First-principles data

TlBiTe₂ [R3̄m, rhombohedral] (carriers: electrons) was studied in HSE06, where its least vertical distance from the electrons' band to the next, near its edge, in HSE06, up to 5 eV equals 1.27 eV.